First-principles data

(110)-oriented AgY$_3$Mg$_2$ surface [P4/mmm, #123], 5.2 Å thick film by BEEF-vdW (remark: doubtful) → DOS within ~0.2 eV of E$_F$ 1.456 states/eV per atom
Y3PSb2 [I4/mmm], (100) surface, 10.5 Å film by HSE06 (remark: doubtful) → DOS within ~0.2 eV of E$_F$ 0.225 states/eV per atom
(001)-oriented In$_2$AuBa$_8$ surface [C2/m, #12], 15.1 Å thick film by PBEsol → DOS within ~0.2 eV of E$_F$ 1.212 states/eV per atom
(10$\bar{1}$1)-oriented In$_2$Ti$_2$N surface [R$\bar{3}$m, #166], 10.8 Å thick film by r2SCAN+rVV10 → DOS within ~0.2 eV of E$_F$ 0.633 states/eV per atom
ZnRh$_5$ [P4/mmm, #123] by HSE12s → DOS within ~0.2 eV of E$_F$ 0.767 states/eV per atom
(11$\bar{2}$0)-oriented dhcp iron(I) hydride surface, 5.2 Å thick film by HSE06 → DOS within ~0.2 eV of E$_F$ 0.124 states/eV per atom, degree of spin polarisation around E$_F$ -20.72 %, largest single-site spin moment (m$_{max}$) 2.895 μB
(111)-oriented Rh$_3$Ir surface [Pm$\bar{3}$m, #221], 4.4 Å thick film by PBEsol → DOS within ~0.2 eV of E$_F$ 1.590 states/eV per atom
Pt$_3$Nb [Pmmn, #59] by HSE06 → DOS within ~0.2 eV of E$_F$ 0.429 states/eV per atom
Mo$_3$Ti$_2$S$_{10}$ [Cm, #8], free-standing 2D crystal, 2L by r2SCAN+D3(BJ) → DOS within ~0.2 eV of E$_F$ 0.316 states/eV per atom
(100)-oriented PtCaGeSi$_2$ surface [I4mm, #107], 6.4 Å thick film by LDA (remark: doubtful) → DOS within ~0.2 eV of E$_F$ 0.524 states/eV per atom
Sn2GeSi [Pm] by r2SCAN → DOS within ~0.2 eV of E$_F$ 0.051 states/eV per atom
(010)-oriented Ga$_5$Co$_2$La surface [Immm, #71], 6.8 Å thick film by BEEF-vdW → DOS within ~0.2 eV of E$_F$ 0.484 states/eV per atom
Ni8Cu [I4/mmm], (110) surface, 15.6 Å film by PBEsol → DOS within ~0.2 eV of E$_F$ 1.692 states/eV per atom, degree of spin polarisation around E$_F$ -78.26 %, largest single-site spin moment (m$_{max}$) 0.729 μB
(100)-oriented CuAgCo$_2$ surface [I4/mmm, #139], 3.6 Å thick film by HSE06 → DOS within ~0.2 eV of E$_F$ 0.271 states/eV per atom
La2PtAs [Cmcm], (001) surface, 8.7 Å film by WC → DOS within ~0.2 eV of E$_F$ 0.657 states/eV per atom
(001)-oriented B19 PtV surface, 9.5 Å thick film by r2SCAN+SOC → DOS within ~0.2 eV of E$_F$ 1.175 states/eV per atom
ZnAu$_2$Mn, thin (110)-oriented layer, around 9 Å in thickness by GAM → DOS within ~0.2 eV of E$_F$ 0.445 states/eV per atom, degree of spin polarisation around E$_F$ -15.76 %, largest single-site spin moment (m$_{max}$) 4.264 μB
(111)-oriented Co$_3$V surface [Pm$\bar{3}$m, #221], 10.0 Å thick film by vdW-DF2 (remark: doubtful) → DOS within ~0.2 eV of E$_F$ 1.082 states/eV per atom, degree of spin polarisation around E$_F$ -39.67 %, largest single-site spin moment (m$_{max}$) 1.071 μB
(100)-oriented Ir$_8$Mg surface [I4/mmm, #139], 8.2 Å thick film by HSE06 → DOS within ~0.2 eV of E$_F$ 0.824 states/eV per atom
Sr3Al2Ge2 [Immm], (010) surface, 4.8 Å film by r2SCAN → DOS within ~0.2 eV of E$_F$ 0.906 states/eV per atom
(110)-oriented ordered AlAs$_{0.5}$Sb$_{0.5}$ surface [Amm2, #38], 7.7 Å thick film by TASK → DOS within ~0.2 eV of E$_F$ 0.112 states/eV per atom
Sn$_4$ZnCo$_2$ [R$\bar{3}$m, #166] by rev-vdW-DF2 → DOS within ~0.2 eV of E$_F$ 0.507 states/eV per atom
HfTi3C2N2 [P4mm], (110) surface, 10.9 Å film by vdW-DF-C09 → DOS within ~0.2 eV of E$_F$ 0.272 states/eV per atom
SnV, thin (10$\bar{1}$1)-oriented layer, approximately 8 Å thick, with Ge on the outermost Sn sites by PBEsol → DOS within ~0.2 eV of E$_F$ 0.769 states/eV per atom, degree of spin polarisation around E$_F$ -2.71 %, largest single-site spin moment (m$_{max}$) 0.648 μB
(101)-oriented Al$_2$Rh$_3$Fe surface [P4/mmm, #123], 8.4 Å thick film by r2SCAN → DOS within ~0.2 eV of E$_F$ 0.325 states/eV per atom, degree of spin polarisation around E$_F$ -20.63 %, largest single-site spin moment (m$_{max}$) 3.491 μB
TiSc$_4$Sb$_5$, thin (001)-oriented layer, thickness ≈ 14 Å, indexed as {100} in the underlying cubic cell, La substituted for the outermost Sc by LDA → DOS within ~0.2 eV of E$_F$ 0.459 states/eV per atom
Sn$_5$Pt$_2$ [R$\bar{3}$m, #166] by r2SCAN+SOC → DOS within ~0.2 eV of E$_F$ 0.357 states/eV per atom
(110)-oriented V$_2$Ti$_2$ZrN$_5$ surface [I4/mmm, #139], 8.5 Å thick film by SG4 → DOS within ~0.2 eV of E$_F$ 0.595 states/eV per atom
MnNiSTe [R3m], sheet, 3 layers by r2SCAN (remark: doubtful) → DOS within ~0.2 eV of E$_F$ 0.435 states/eV per atom, degree of spin polarisation around E$_F$ 37.90 %, largest single-site spin moment (m$_{max}$) 4.102 μB
La2Pt6Zn [P-3m1], (0001) surface, 18.2 Å film by BEEF-vdW → DOS within ~0.2 eV of E$_F$ 0.291 states/eV per atom
(11$\bar{2}$0)-oriented Sc$_2$SbS surface [R3m, #160], 5.6 Å thick film by HSE06 → DOS within ~0.2 eV of E$_F$ 0.495 states/eV per atom
(100)-oriented CuPt$_2$Hf surface [I4/mmm, #139], 4.0 Å thick film by PBEsol (remark: doubtful) → DOS within ~0.2 eV of E$_F$ 0.768 states/eV per atom